Simulation summary

* HfPt$_9$Ga$_2$ (space group P4/mmm): r2SCAN heat of formation -0.71 eV/atom